First-principles data

Ba2PbUO6 in Fm-3m | DFT (r2SCAN) | calculated smallest direct gap 1.211 eV
HfSeTe in I2_12_12_1 | evGW@r2SCAN | calculated smallest direct gap 3.234 eV | median energy of the optical transitions 6.041 eV